Computed values

With r2SCAN, we obtain for AlCo4Fe2Ge (Amm2, no. 38) (NM calculation) a mean atomic volume of 10.7 Å³/atom. Calculations on Ga6FeCu5O13 (P-6m2, no. 187) with r2SCAN+U yield a magnetic moment of 0.00 μB per atom. Calculations on V2OS2 (I4/mmm) with r2SCAN+D4 yield a compression modulus of 54 GPa. Calculations on CrCo2Si (Fm-3m, no. 225) with PBEsol+DMFT at 600 K with a fixed double counting yield a percentage of magnetic-ion-derived states at the poorer edge of the DMFT gap Eg, reported as 0 if Eg is zero or set by a wide band of 0.00 %. Calculations on Mg6CrO7 (C2/m) with r2SCAN yield a formation energy from the elements of -2.79 eV/atom. Calculations on NiNbSi (P-62m, no. 189) with r2SCAN yield a mean atomic volume of 13.5 Å³/atom. Calculations on rock-salt YN (Fm-3m, no. 225) with r2SCAN yield a formation energy from the elements of -1.96 eV/atom. As measured, it has a formation enthalpy of -71.5 kcal/mol (fcc, 298 K). Calculations on InFeCuO4 (P21/m, no. 11) with r2SCAN+U yield a formation energy from the elements of -1.50 eV/atom. With r2SCAN, we obtain for Sr2Ge2Si (P42/mcm) a density ρ of 4.14 g/cm³, an energy relative to competing phases of 11 meV per atom, a cohesive energy Ec of 3.78 eV/atom and a total density of states (TDOS) at EF of 0.29 per eV per atom. With HSE06, we obtain for AgPN2 (I-42d) a HSE06 Young's modulus of 243 GPa, a shear elastic modulus of 93.8 GPa and a bulk modulus (K) of 196 GPa. Calculations on ScTa3 (P63/mmc) with r2SCAN yield a formation energy from the elements of 0.28 eV/atom. With r2SCAN0, we obtain for V2BaF12 (Fd-3, no. 203) a magnetic moment of 0.00 μB per atom.